optB88-vdW run on ordered GaSb0.75P0.25 (space group P-43m), +1% biaxial strain in the (001) plane, other dimensions held finished: density of states within about 0.2 eV of the Fermi energy = 0.022 states/eV per atom
LDA run on MnFePd6 (space group P4/mmm), on the lattice of MnFeNi6 finished: density of states within about 0.2 eV of the Fermi energy = 0.800 states/eV per atom, spin polarization near E_F = -0.71 %, maximum atom-resolved spin moment = 3.227 μ_B
LDA run on Sn2Pb5Si (space group P3m1) finished: density of states within about 0.2 eV of the Fermi energy = 0.242 states/eV per atom
PBEsol run on ordered Sn0.25Ge0.75 (space group R3m), +2% biaxial strain in the (11-20) plane finished: density of states within about 0.2 eV of the Fermi energy = 0.079 states/eV per atom, strain energy per atom = 7.427 meV/atom, average in-plane stress (σ_xx + σ_yy)/2 (tensile > 0) = 2.333 GPa
PBE run on TiWCN (space group R3m) finished: density of states within about 0.2 eV of the Fermi energy = 0.344 states/eV per atom, ⟨v_F⟩ = 6.099 10⁵ m/s
PBEsol run on WNbSe3Te (space group P3m1) finished: density of states within about 0.2 eV of the Fermi energy = 0.503 states/eV per atom
LDA run on HgMnTe2 (space group P-3m1) (remark: doubtful: it relaxed to a cell whose proportions differ from the given one's by over 8%) finished: density of states within about 0.2 eV of the Fermi energy = 0.485 states/eV per atom, ⟨v_F⟩ = 4.482 10⁵ m/s, spin polarization near E_F = 16.16 %, maximum atom-resolved spin moment = 3.472 μ_B
r2SCAN+rVV10 run on PdSn4 (space group Ccce), -1.5% biaxial strain in the (100) plane (remark: doubtful) finished: density of states within about 0.2 eV of the Fermi energy = 0.328 states/eV per atom